Computed values

Task: estimate the RPBE result for Fe at the bcc Mo Σ5 (210)[001] symmetric tilt GB (one solute atom per 0.89 nm²) (remark: the same calculation in r2SCAN missed its lab check).
Answer: E_seg at the most favorable segregation site, relative to a substitutional site in bulk Mo (negative if bound) -0.94 eV